HSE06 hybrid DFT gives N at an interstitial site in 2H-WSe2 a nearest-neighbour distance d_NN of N (neighbour: Se), charge +1 of 1.84 angstrom and a nearest-neighbour distance d_NN of N (neighbour: Se), charge -1 of 1.87 angstrom.